DFT results

Calculations on W substituting for Sn in chalcopyrite ZnSnP2 in I-42d (1 in 8) with PBEsol yield a substitution energy E$_{sub}$ of 2.00 eV. Calculations on Cu substituting for In in In2S3 in R-3c (1 in 12) with vdW-DF-C09 yield a net μ$_{spin}$ per cell of 0.042 μ_B and a highest spin magnetic moment among all atomic sites of 0.010 μ_B. Calculations on a (10$\bar{1}$1) slab of Ta-Zn compound Ta$_6$Zn$_7$ in R$\bar{3}$m (12.8 Å film) with HSE06 yield a workfunction of 4.03 eV. With BEEF-vdW, we obtain for a neutral Co-on-Fe antisite (site 1 of 2) in ZrFeCo2 in C2/m (36-atom cell, from the pure elements) (remark: doubtful: it includes the strain energy of another functional's geometry) a ΔE$_f$ of 0.11 eV. With SG4, we obtain for a neutral vacant Pt site (Va$_{Pt}$) (site 1 of 2) in Pt-Ni-Cu-Al compound Pt$_2$Ni$_2$Cu$_2$Al$_9$ in P3m1 (45-atom cell) a density of states N(E) averaged over approximately E$_F$ ± 0.4 eV of 0.227 states/eV per atom. With r2SCAN+SOC, we obtain for a (100) slab of ThRuSi$_3$ (thorium ruthenium silicide) in I4mm (8.4 Å film) a surface energy σ of 1.52 J/m2. With r2SCAN, we obtain for a (001) slab of Sc-Pd-Ga compound Sc$_2$Pd$_2$Ga in Immm (11.5 Å film) a surface energy σ of 1.39 J/m2. Calculations on a (11$\bar{2}$0)-oriented In$_5$NP$_2$Sb$_2$ surface in R3m (6.3 Å film) with rev-vdW-DF2 (remark: doubtful: the cells may differ in a second way, such as a distortion that only some of them made, so their differences needn't come from the stated change) yield a conduction band minimum below the vacuum level of 4.53 eV. With GAM, we obtain for a (101)-oriented α-CuAlBr$_4$ surface (15.0 Å film) a conduction band minimum below the vacuum level of 3.22 eV. Calculations on Ta substituting for Ti (Ta$_{Ti}$) in Zr-Ti-Ga compound Zr$_2$TiGa$_2$ in C2/m (1 in 7) with r2SCAN yield a density of states N(E) averaged over approximately E$_F$ ± 0.4 eV of 0.863 states/eV per atom. Calculations on Rh substituting for Pt (Rh$_{Pt}$) (site 4 of 4) in ordered PtS$_{0.25}$Se$_{1.75}$ in P3m1 (1 in 12) with HSE06+D3(BJ) yield a density of states N(E) averaged over approximately E$_F$ ± 0.4 eV of 0.098 states/eV per atom. Calculations on Y3ScIn2N6 in Pmmm with r2SCAN yield a volume of 13.5 Å^3/atom. With r2SCAN+D3(BJ)-ATM, we obtain for Hf substituting for Ti (Hf$_{Ti}$) (site 2 of 2) in Ca$_3$LaTi$_4$O$_{12}$ (calcium lanthanum titanium oxide) in Pm (1 in 8) a density of states N(E) averaged over approximately E$_F$ ± 0.4 eV of 0.230 states/eV per atom. With r2SCAN+rVV10, we obtain for a (110) slab of V-Cr-Mn compound V$_4$CrMn in P4/mmm (4.1 Å film) a density of states N(E) averaged over approximately E$_F$ ± 0.2 eV of 1.520 states/eV per atom. Calculations on TaMnFeSn in F-43m with RS-DDH yield a calculated widest DOS gap near the Fermi level E$_F$ of 0.746 eV and a calculated E$_{LUMO}$ − E$_{HOMO}$ of 0.746 eV. With HSE06, we obtain for SrPb$_3$O$_4$ (strontium lead oxide) in Pm$\bar{3}$m a calculated electronic band gap of 0.00 eV. Calculations on BaAg$_2$HfSe$_4$ (barium silver hafnium selenide) in I222 with HSE03 yield a calculated minimum direct band gap of 1.839 eV. With PET-OMat-S (machine-learned potential), we obtain for a neutral Ru vacancy (next to 2 Co, 4 Ge, 4 Ru and 4 Si) in Ru3Co3Ge2Si4 in Amm2 (36-atom cell, from the pure elements) a ΔE$_f$ of 0.92 eV. Calculations on Hg substituting for Na (Hg$_{Na}$) (site 2 of 2) in Na$_2$TaBiO$_6$ (sodium tantalum bismuth oxide) in R3 (1 in 8) with HSE06 yield a calculated widest DOS gap near the Fermi level E$_F$ of 2.233 eV and a calculated E$_{LUMO}$ − E$_{HOMO}$ of 0.000 eV. Calculations on a (100) slab of Ca-Au-Zn compound CaAuZn$_3$ in I4mm (8.1 Å film) with PET-OMat-S (machine-learned potential) yield a surface energy σ of 0.74 J/m2. Calculations on Pd$_5$NiGeSi$_2$ in Amm2 with r2SCAN+rVV10 yield a density of states N(E) averaged over approximately E$_F$ ± 0.2 eV of 0.205 states/eV per atom. Calculations on Bi substituting for Zr in ZrPdSi in Pnma (1 in 8) with r2SCAN+D3(BJ) yield a substitution energy E$_{sub}$ of 4.32 eV. Calculations on Si substituting for Al (site 2 of 3) in InGaAl3N5 in Cm (1 in 9) with vdW-DF2 (remark: doubtful: it includes the strain energy of another functional's geometry) yield a substitution energy E$_{sub}$ of 2.61 eV. With LDA, we obtain for HfNb$_4$MoN$_6$ (hafnium niobium molybdenum nitride) in R3 a density of states N(E) averaged over approximately E$_F$ ± 0.4 eV of 0.225 states/eV per atom. With r2SCAN+D3(BJ)-ATM, we obtain for As substituting for Se (As$_{Se}$) in ordered CaSe$_{0.5}$Te$_{0.5}$ in P4/mmm (25% As) a net μ$_{spin}$ per cell of 0.942 μ_B. With PBEsol, we obtain for the Cr-Rh compound CrRh$_2$ in P6$_3$/mmc an elastic stiffness constant C$_{33}$ of 539.7 GPa, an elastic stiffness constant C$_{44}$ of 114.5 GPa, an isotropic Poisson ratio (VRH) of 0.264, a polycrystalline longitudinal sound velocity of 6.635 km/s, an aggregate shear-wave velocity V$_S$ of 3.757 km/s and a Debye temperature Θ$_D$ from the average sound velocity of 531.5 K. With BEEF-vdW, we obtain for a (110) surface slab of Th-Au-In compound ThAu$_2$In (about 12 Å thick, with Hg for the outermost Au) (remark: doubtful) a density of states N(E) averaged over approximately E$_F$ ± 0.2 eV of 0.576 states/eV per atom. Calculations on NbMoO$_4$ (niobium molybdenum oxide) in I$\bar{4}$m2 with HSE06 yield a density of states N(E) averaged over approximately E$_F$ ± 0.2 eV of 0.205 states/eV per atom. With HSE06, we obtain for the Ta-Nb-W-Ir compound Ta$_2$NbWIr in Fmm2 a volume of 16.7 Å^3/atom. With HISS, we obtain for CaCuO$_2$ (calcium copper oxide) in Cmcm (remark: doubtful: the k-points may have missed a band edge, or a crossing of bands) a density of states N(E) averaged over approximately E$_F$ ± 0.4 eV of 0.107 states/eV per atom. Calculations on a (001) slab of LaPdGe$_2$ (lanthanum palladium germanide) in Cmcm (4.4 Å film) with HSE06 yield a workfunction of 4.06 eV. With HSE06, we obtain for the (010) surface of Ta3Mo in P21/m (6.9 Å film) a calculated electronic band gap of 0.00 eV.